Computed values

amorphous indium-zinc oxide (1:2 In:Zn), In atom (bonded to 6 O; 3.40 Å from the defect) at an O vacancy with two H 4.1 and 4.2 Å away (charge 0; as two H on metals; the missing O was bonded to 4 In; the metals nearest to the vacant site are In at 2.3 Å, In at 2.6 Å, In at 2.6 Å, In at 2.8 Å and Zn at 3.0 Å)
functional: LAK on r²SCAN geometries
remark: such values missed their lab check, which had only other elements; a learned potential made the glass
quadrupole coupling C_Q of ¹¹⁵In: 286 MHz

non-crystalline In2O3, In atom (bonded to 5 O at 2.05 to 2.26 Å), defect-free, quenched sample 5
functional: r2SCAN
remark: such values missed their lab check, which had only other elements; a learned potential made the glass
quadrupole coupling C_Q of ¹¹⁵In: 209 MHz
field-gradient asymmetry η: 0.79

amorphous indium-zinc oxide (1:3 In:Zn), In atom (with a share of the trapped electrons; neighbours O at 2.14, 2.20, 2.21 and 2.38 Å; nearest metal Zn at 2.81 Å; 1.89 Å from the defect) at an O vacancy with one H 2.2 Å away (charge -1; as H on metal; the missing O was bonded to 1 In and 3 Zn; the metals nearest to the vacant site are Zn at 1.6 Å, In at 1.9 Å, Zn at 2.1 Å, Zn at 2.2 Å and Zn at 3.2 Å)
functional: LAK on r²SCAN geometries
remark: such values missed their lab check, which had only other elements; a learned potential made the glass; the structure isn't a minimum in HSE06; it may ionize in a larger cell; metals trap two of the electrons, and in HSE06 such forms are almost never as stable as charge +1
quadrupole coupling C_Q of ¹¹⁵In: -245 MHz
field-gradient asymmetry η: 0.02

amorphous indium-gallium oxide (1:1 In:Ga), In atom (neighbours O at 2.01, 2.12, 2.13, 2.23 and 2.27 Å; nearest metal Ga at 3.37 Å; 2.29 Å from the defect) at an O vacancy (charge +2; the missing O was bonded to 3 In and 1 Ga; nearest metals In at 2.1 Å, Ga at 2.2 Å, In at 2.3 Å, In at 2.6 Å and Ga at 3.4 Å)
functional: r2SCAN
remark: such values missed their lab check, which had only other elements; a learned potential made the glass; the sign means little, as η is near 1
quadrupole coupling C_Q of ¹¹⁵In: -278 MHz
field-gradient asymmetry η: 0.95

amorphous multicomponent oxide with In, Ga and Zn cations in a mole ratio of 4:1:1, In atom (bonded to 6 O; to 5 O without the defect; 1.99 Å from the defect) at an O vacancy (charge +2; the missing O was bonded to 2 In and 1 Ga; nearest metals In at 2.0 Å, Ga at 2.1 Å, In at 2.7 Å, Zn at 3.1 Å and Ga at 3.1 Å)
functional: HSE06 on r²SCAN geometries
remark: such values missed their lab check, which had only other elements; a learned potential made the glass
quadrupole coupling C_Q of ¹¹⁵In: 153 MHz

amorphous In-Ga-Zn oxide (In:Ga:Zn = 5:1:3), In atom (bonded to 5 O at 2.07 to 2.15 Å), defect-free, quenched sample 5
functional: r2SCAN
remark: such values missed their lab check, which had only other elements; a learned potential made the glass
quadrupole coupling C_Q of ¹¹⁵In: 202 MHz
field-gradient asymmetry η: 0.65

amorphous multicomponent oxide with In, Ga and Zn cations in a mole ratio of 3:1:1, In atom (bonded to 5 O; 3.82 Å from the defect) at interstitial H (charge -1; as H on metal; nearest metals Zn at 1.6 Å, In at 2.3 Å, In at 2.6 Å, Zn at 3.7 Å and Ga at 3.7 Å)
functional: r2SCAN
remark: such values missed their lab check, which had only other elements; a learned potential made the glass; usually not the lowest form at this charge; includes a lasting rearrangement of the glass
quadrupole coupling C_Q of ¹¹⁵In: -198 MHz
field-gradient asymmetry η: 0.64

amorphous In-Ga-Zn oxide (In:Ga:Zn = 10:1:1), In atom (bonded to 5 O; 3.92 Å from the defect) at an O vacancy (charge +2; the missing O was bonded to 4 In; nearest metals In at 2.1 Å, In at 2.4 Å, In at 2.4 Å, In at 2.7 Å and In at 3.6 Å)
functional: HSE06 on r²SCAN geometries
remark: such values missed their lab check, which had only other elements; a learned potential made the glass; the sign means little, as η is near 1
quadrupole coupling C_Q of ¹¹⁵In: 210 MHz